Calculated properties

orthorhombic Fe-Co compound Fe7Co11 (010) [Cmmm], slab: large by r2SCAN → meta-GGA (r2SCAN) adsorption energy for *O -0.40 eV
trigonal lithium copper zinc phosphide Li24CuZn7P4 [P3m1] by r2SCAN → shear modulus G 28 GPa, E-modulus 69 GPa
tetragonal Li-Pd-Zn compound Li2Pd2Zn (001) [I4/mmm], sites: 2 by RPA, on RPBE's structures → ΔE_H* (RPA) -0.37 eV, RPA adsorption energy of CO -0.15 eV, atomic hydrogen adsorption energy minus CO adsorption energy within the random-phase approximation (RPA) -0.23 eV
tetragonal magnesium zinc tin oxide MgZnSnO4 [P4_122] by HSE06 → computed minimum direct band gap 4.22 eV, ρ_calc 5.64 g cm⁻³, ΔE vs. competing phases -18 meV/atom
V3RuSi8 [P4/mmm], (111) surface by LDA → E_vac − EF 5.08 eV
cubic Sr3Lu2Si3O12 [Ia-3d] by r2SCAN → atomic volume 13.0 Å³ per atom
orthorhombic ZnGaPS [Pmm2], Cu_Zn center by the study of a defect (r2SCAN, against HSE06's band edges, with one trapped carrier's self-interaction removed) → E_f(defect) at EF = (EV + EC)/2 for the most favorable chemical potentials -0.09 eV
cubic titanium phosphide Ti4P3 [I-43d] by r2SCAN → net magnetization 0.00 μ_B/atom